Calculated properties

F_Ni in NiAl(110) (Al/Ni-terminated, site depth 0.2 Å), F moves off-site on relaxation by rev-vdW-DF2 (remark: this method missed its lab check on pure metals) → energy to replace nickel with fluorine, using ferromagnetic solid nickel and gas-phase HF minus ½ H2 as reservoirs -0.55 eV, E_seg (vs. equivalent site 4.2 Å deep, negative when this site is preferred) -2.17 eV
Si-terminated TaSi2(10-12) surface with one Si atom at 0.4 Å depth replaced by C, C moves off-site on relaxation by rev-vdW-DF2 (remark: this method missed its lab check on pure metals) → substitutional defect formation energy (μ_C from gaseous CH4 minus 2 H2, μ_Si from bulk solid Si) 3.20 eV, E_seg (vs. equivalent site 4.2 Å deep, negative when this site is preferred) -0.89 eV
one oxygen atom incorporated in MnP-type RhSi at the rhodium lattice site 3.3 Å below the (011) surface terminated by silicon, indexed with b < a < c, O off-site after relaxation by r2SCAN+rVV10 on rescaled rev-vdW-DF2 geometries (remark: the same calculation in rev-vdW-DF2 missed its lab check on pure metals) → substitutional formation energy E_f (μ_O from gaseous H2O minus H2, μ_Rh from bulk solid Rh) 2.65 eV
Ag in place of one Ru atom 4.2 Å below the Ru/Si-terminated CsCl-type RuSi(110) surface by rev-vdW-DF2 (remark: this method missed its lab check on pure metals; run without spin, though it may be magnetic) → substitution energy of Ag for Ru relative to bulk Ag and bulk Ru 3.02 eV
Al in place of one N atom 0.8 Å below the N-terminated ε-TaN(10-11) surface, Al moves off-site on relaxation by BEEF-vdW on rescaled rev-vdW-DF2 geometries (remark: the same calculation in rev-vdW-DF2 missed its lab check on pure metals) → substitution energy (Al taken from solid Al, N returned to gaseous NH3 minus 3/2 H2) 1.23 eV, E_seg (vs. equivalent site 4.8 Å deep, negative when this site is preferred) -6.51 eV
Al-terminated γ-TiAl(110) surface with one topmost-layer Al atom replaced by Ru, Miller indices in the 4-atom cell setting by r2SCAN+rVV10 on rescaled rev-vdW-DF2 geometries (remark: the same calculation in rev-vdW-DF2 missed its lab check on pure metals; the slab may have a lower magnetic state) → substitution energy of Ru for Al relative to bulk Ru and bulk Al 0.36 eV, E_seg (vs. equivalent site 5.5 Å deep, negative when this site is preferred) 0.48 eV
NiSi(111) slab with one As atom substituted at the Ni site 0.3 Å below its Ni/Si-terminated surface, indexed with b < a < c, As off-site after relaxation by BEEF-vdW on rescaled rev-vdW-DF2 geometries (remark: the same calculation in rev-vdW-DF2 missed its lab check on pure metals) → ΔE for host + AsH3(g) → host with As replacing one Ni + 3/2 H2(g) + Ni(s, ferromagnetic) -0.36 eV
P in place of one Al atom 2.8 Å below the Al-terminated RuAl(100) surface by BEEF-vdW on rescaled rev-vdW-DF2 geometries (remark: the same calculation in rev-vdW-DF2 missed its lab check on pure metals) → substitution energy E_sub with PH3 gas minus 3/2 H2 as the P reservoir and solid Al as the Al reservoir 0.19 eV, E_seg (vs. equivalent site 5.8 Å deep, negative when this site is preferred) 0.38 eV